Calculations on a free-standing 2D crystal of trigonal MoSeTe [P-3m1, #164] (5-layer) with LDA (remark: doubtful) yield an ionization energy of 4.37 eV.